Calculated properties

crystal	theory	reflectivity (450 nm) [%]	reflectivity (550 nm) [%]	reflectivity (633 nm) [%]	reflectivity (650 nm) [%]
orthorhombic CuSe2	r²SCAN	40	31	28	27